Computed values

Compound; Symmetry; Case; Functional; Remark; Result
tetragonal Fe₂PdNi; P4/mmm, No. 123; under biaxial strain of +3% in the (001) plane; DFT (PBEsol); -; theoretical energy gap 0.0 eV
LaYO3; P-3m1; -1.5% biaxial strain in the (0001) plane; DFT (PBEsol); -; "unit cell dimension a 3.720 Å; cell length c 12.04 Å; D_calc 6.350 g cm⁻³; nearest-neighbor distance averaged over all atoms 2.314 Å; minimum distance from O to its nearest neighbors 2.221 Å; first-shell O bond distance (max.) 3.144 Å"
orthorhombic CuGaSn₂O₆; Pmm2, No. 25; -; PBE+U; -; magnetization M 0.0 Bohr magnetons per atom
tetragonal Nb₅Ge₃; -; under biaxial strain of +2% in the (001) plane, other dimensions fixed; r2SCAN meta-GGA; -; "nearest-neighbor distance averaged over all atoms 2.665 Å; minimum distance from Nb to its nearest neighbors 2.654 Å; first-shell Nb bond distance (max.) 3.253 Å"
orthorhombic EuZnSiSe₄; Ama2, No. 40; under biaxial strain of +1% in the (010) plane; PET-OMat-S (machine-learned potential); -; "strain energy per atom 0.997 meV/atom; average in-plane normal stress (+ tensile, − compressive) 0.550 GPa"
tetragonal Ca₄CI₄; I4/mmm, No. 139; -; DFT (PBE); doubtful: the gap is so narrow that the bands may be crossed or inverted; theoretical direct band gap 0.168 eV
hexagonal In₂GaAs₃; P6₃mc, No. 186; under biaxial strain of +1% in the (0001) plane, other dimensions fixed; DFT (PBE); -; "strain energy per atom 2.001 meV/atom; average in-plane normal stress (+ tensile, − compressive) 1.188 GPa"
Sc2AlN3; P4/mmm; -; DFT (PBEsol); -; mean atomic volume 10 Å³/atom
Ti2NbN3; Immm; +0.75% uniaxial strain along [100]; DFT (PBE); -; "mean density of states in a window of roughly ±0.2 eV centred on E_F 0.441 states/eV per atom; strain energy per atom 0.600 meV/atom; applied uniaxial stress (σ > 0 for tension) 2.741 GPa"
CuAu-ordered AlGaN2; P-4m2; -; DFT-LDA; -; theoretical direct band gap 3.055 eV
monoclinic Hf₂Ti₅IrSi₈; Pm, No. 6; under biaxial strain of +1.2% in the (010) plane; PET-OMat-S (machine-learned potential); -; mean atomic volume 16 Å³/atom
HfZrGe2O8; I-4; +1% biaxial strain in the (001) plane; DFT (PBE); -; "unit cell dimension a 4.950 Å; cell length c 10.55 Å; D_calc 6.974 g cm⁻³; nearest-neighbor distance averaged over all atoms 1.863 Å; minimum distance from Hf to its nearest neighbors 2.154 Å; first-shell Hf bond distance (max.) 2.270 Å"
KF; Fm-3m; +2.4% biaxial strain in the (001) plane, other dimensions held; r2SCAN meta-GGA; -; "nearest-neighbor distance averaged over all atoms 2.658 Å; minimum distance from F to its nearest neighbors 2.658 Å; first-shell F bond distance (max.) 2.722 Å"
tetragonal NiRu₂; I4/mmm, No. 139; -; MACE-MPA-0 (machine-learned potential); -; frequency of the lowest Γ-point optical mode (negative values denote imaginary frequencies) 148.7 1/cm
trigonal NbWS₂Se₂; P3m1, No. 156; -; DFT-LDA; -; mean density of states in a window of roughly ±0.2 eV centred on E_F 0.457 states/eV per atom
tetragonal YPt₂InAs; P4/nmm, No. 129; -; PET-MAD-S 1.6 (machine-learned potential); -; mean atomic volume 21 Å³/atom